Simulation summary

Task: estimate the LAK on r2SCAN geometries result for a Zn atom (bonded to 4 O at 1.91 to 1.98 Å) in amorphous oxide of In and Zn in the atomic ratio 1:2 (undefected host, quenched structure no. 1) (remark: such values missed their lab check; a learned potential made the glass).
Answer: quadrupole coupling C_Q of ⁶⁷Zn 13.7 MHz

Q: What does r2SCAN + T-matrix and Boltzmann transport give for the F_C defect in diamond (C) (defect conc. 1E20/cm3, q = -1, 2 unpaired e⁻, excl. free-carrier scattering) (remark: this method missed its lab check on dopants that give free carriers; leaves out scattering by the defect's spin or reorientation)?
A: The mean phonon-defect scattering rate from the force-constant change alone (4 THz) is 0.60 ns⁻¹, the mean phonon-defect scattering rate from the force-constant change alone (6 THz) is 4.8 ns⁻¹, the mean phonon-defect scattering rate from the force-constant change alone (8 THz) is 200 ns⁻¹, the mean phonon-defect scattering rate from the force-constant change alone (12 THz) is 120 ns⁻¹, the mean phonon-defect scattering rate from the force-constant change alone (16 THz) is 140 ns⁻¹ and the mean phonon-defect scattering rate from the force-constant change alone (24 THz) is 120 ns⁻¹.

Task: estimate the r2SCAN+rVV10 result for polar o-HfO₂ with 6.25% of the cations replaced by Ti (one Hf₃₀Ti₂O₆₄ quasi-random supercell as a single-domain (111) film, equibiaxial strain of -2%, Voigt axes set with 1 on the long axis and 3 on the polarization vector counted from the fluorite structure).
Answer: clamped-ion piezoelectric constant e33 0.64 C/m², internal-strain part of the piezoelectric constant e33 -2.39 C/m² and clamped-ion elastic constant C33 476 GPa

Task: estimate the RPBE//rev-vdW-DF2 result for CFCO adsorbed on the Ru(0001) surface (remark: the same calculation in rev-vdW-DF2 missed its lab check).
Answer: formation energy (against H2O(g), CH4(g), HF(g) and H2(g)) 4.18 eV

Q: What does harmonic transition-state theory on r2SCAN+rVV10//rev-vdW-DF2 give for AlCl₃I* → AlCl₃* + I* on the Al-terminated θ-CuAl₂(001) surface (remark: the same calculation in rev-vdW-DF2 missed its lab check on barriers)?
A: The log10 of the forward rate constant in s⁻¹ (200 °C) is 12.3, the log10 of the forward rate constant in s⁻¹ (300 °C) is 12.2, the log10 of the forward rate constant in s⁻¹ (400 °C) is 12.2 and the log10 of the backward rate constant in s⁻¹ (300 °C, per site at unit coverages) is 10.0.

Task: estimate the r2SCAN+rVV10//rev-vdW-DF2 result for the surface reaction SiI_ads + H_ads → HI_ads + Si_ads on Mo(110) (remark: not checked against measurements).
Answer: reaction energy (each species adsorbed separately) 1.29 eV

Task: estimate the transition-state theory on PBEsol with r2SCAN+rVV10's prefactor result for a single Zn adatom on bare monoclinic ZrO2(-111) (remark: the same calculation in r2SCAN+rVV10 missed its lab check on barriers).
Answer: rate per path of hopping in the easiest direction (25 °C) 5e+09 s⁻¹, rate per path of hopping in the easiest direction (100 °C) 2.6e+10 s⁻¹, rate per path of hopping in the easiest direction (250 °C) 1.7e+11 s⁻¹ and rate per path of hopping in the easiest direction (400 °C) 4.9e+11 s⁻¹

Q: What does r²SCAN give for an O atom (bonded to 1 In, 1 Ga and 1 Zn; 3.09 Å from the defect) at an O vacancy holding one H (charge +1; as H on metal; the missing O was bonded to 2 In, 1 Ga and 1 Zn; nearest metals Ga at 1.8 Å, Zn at 2.0 Å, In at 2.5 Å, In at 3.1 Å and In at 3.7 Å) in amorphous InGaZnO4 of low density (5.24 g/cm³) (remark: not checked against measurements; a learned potential made the glass; without the cell's charged background, about 0.2 eV higher per unit of positive charge; with the core hole its sign may differ)?
A: The initial-state O 1s binding-energy shift (relative to its element's mean in the defect-free film) is 0.11 eV and the initial-state O 1s binding-energy shift (relative to the same atom without the defect) is -0.15 eV.

Q: What does ωB97M-V//ωB97X-D3(BJ) give for the gas-phase dissociative ionization e⁻ + GeMe2(NH2) → GeMe(NH2) + CH3⁺ + 2 e⁻ (remark: not checked against measurements)?
A: The thermochemical threshold energy at 0 K is 11.17 eV.

Task: estimate the HISS result for the H interstitial at Si₃N₄/polar Al₀.₂₅Ga₀.₇₅N interfaces (5.4 Å deep in a-Si₃N₄ from interface 2 with the (0001̄) N face of Al₀.₂₅Ga₀.₇₅N, coordination 1 N (q = +1), 1 Si (q = -1)) (remark: one site in one model; includes a wider rearrangement of the stack; not converged with the cell's size; the same calculation in HSE06 missed its lab check).
Answer: effective correlation energy U (charge 0) -2.29 eV

Task: estimate the PBE0-D3(BJ)/SMD//B3LYP-D4 result for the aqueous cleavage of the B-N bond of B(OH)2-NHSiH3 (a cluster model of SiBN) by HF2⁻ (3 further explicit waters, etchant at 1 mol/L, associative path) (remark: this method missed its lab check).
Answer: Gibbs energy of the reactant complex relative to the separated reactants (25 °C) 18.7 kJ/mol, Gibbs energy of the first transition state relative to the separated reactants (B-F forms and H transfer, 25 °C) 71.9 kJ/mol, Gibbs energy of the first intermediate relative to the separated reactants (adduct, 25 °C) 41.9 kJ/mol, Gibbs energy of the second transition state relative to the separated reactants (2 H transfers, 25 °C) 56.6 kJ/mol, Gibbs energy of the second intermediate relative to the separated reactants (adduct, 25 °C) 8.1 kJ/mol and Gibbs energy of the third transition state relative to the separated reactants (B-N breaks, 25 °C) 29.9 kJ/mol

Task: estimate the r2SCAN+rVV10 result for adsorbed O₂ on β-Si₃N₄(0001) with surface densities of 6.0 nm⁻² NH₂ and 6.0 nm⁻² NH (not dissociated, surface concentration 0.67E14 cm-2).
Answer: deformation energy of the surface 0.00 eV, deformation energy of the adsorbate 0.00 eV, interaction energy of the deformed adsorbate and surface -0.13 eV, nonlocal dispersion term of the adsorption energy -0.09 eV, zero-point energy change on adsorption 0.01 eV and highest harmonic wavenumber of the adsorbate 1615 cm-1

Task: estimate the CCSD(T)//ωB97X-D3(BJ) result for the gas-phase dissociative electron attachment e⁻ + GeF3Cl → GeF3⁻ + Cl (remark: not checked against measurements).
Answer: thermochemical threshold energy at 0 K 0.31 eV

Task: estimate the HSE result for wurtzite GaN with Mg on 25% of the cation sites and Zr on 25% of the cation sites (stress-free, one quasi-random Ga24Mg12Zr12N48 cell, single domain) (remark: not checked against measurements).
Answer: elastic constant C11 256 GPa, elastic constant C12 127 GPa, elastic constant C13 113 GPa, elastic constant C33 172 GPa and elastic constant C44 78 GPa

Task: estimate the r2SCAN-D4/SMD//B3LYP-D4 with no outer waters result for the ligand exchange [TaO(OH)₃(H₂O)₂] + C₄H₇NO₄ → [Ta(C₄H₅NO₄)(OH)₃] + 3 H₂O in water (ligand, in any protonation state: L-aspartate) (remark: not checked against measurements, and ωB97M-V/SMD's mean absolute error on binding constants is 8.1 log units).
Answer: log10 of the equilibrium constant at 25 °C 7.7

Task: estimate the ωB97M-V//r2SCAN+rVV10 result for the etch step (*O)3Si(OH) + HF(g) + H2O(g) → (*O)2SiF(OH) + *OH + H2O(g) (HF breaking the Si-O back bond, with H2O as the proton's relay) on hydroxylated α-cristobalite SiO₂(101) surface with a single-silanol density of 4.9 OH/nm² (surface area of 1.63 nm² per cell) (remark: not checked against measurements).
Answer: co-adsorption energy of both molecules before reaction (negative if bound) -1.19 eV, reaction energy (from the separated reactants to the separated products) 0.02 eV, reaction energy (from the separated reactants to the separated products, at the best site found) -0.46 eV and reaction energy (from the separated reactants to the adsorbed products, before desorption) -0.46 eV